HSE06 run on 4H-ZnS [P63mc], +3.6% shear strain between [0001] and [1-100] finished: calculated band-gap energy = 3.26 eV [lab value: unstrained ZnS (4H, P63mc): band gap = 3.85 eV]
LDA+SOC run on FeCo4Mn [P6/mmm] (remark: doubtful) finished: calculated band-gap energy = 0.00 eV
RS-DDH run on Cd2SeTe [P3m1], +4.5% [0001]/[11-20] shear strain finished: calculated band-gap energy = 1.06 eV
HSE06 run on Bi3Sb2Se [Immm] finished: calculated band-gap energy = 0.00 eV
PBEsol run on Nb2Co8NiAl [P3m1] finished: calculated band-gap energy = 0.00 eV
HSE06 run on In5AlP4As2 [P3m1], +2% (11-20) biaxial strain finished: calculated band-gap energy = 0.70 eV
GW (G0W0@HSE06) run on CaAg2S2 [P-3m1], at p = 5 GPa finished: calculated band-gap energy = 2.21 eV
HSE06 run on MnPt2Ga [Fm-3m] finished: calculated band-gap energy = 0.00 eV
PBEsol+D3(BJ) run on Cs2SCl2Br4 [I4/mmm] finished: calculated band-gap energy = 1.70 eV
EV93 run on TaMnSe5 [P21/m], +1.5% uniaxial strain along [010], other dimensions held (remark: not the ground state) finished: calculated band-gap energy = 0.00 eV
MS-B86bl run on Mg4AuCu2Al [C2/m], +1.5% [100]/[010] shear strain finished: calculated band-gap energy = 0.00 eV
HSE06 run on Hf3Zr3PtCu [R3] finished: calculated band-gap energy = 0.00 eV